Compound, Space group, Theory, Electron density of states mass [m_e], Effective density of conduction states at 300 K [per cm³], Distance to the next conduction band of its spin [eV], Hole mass [m_e], Hole density of states mass [m_e], Effective density of valence states at 300 K [per cm³]
Cs2NpBr4Cl2, C2/m, r²SCAN+rVV10, 13, 1.1e+21, 0.00, 36, 17, 1.8e+21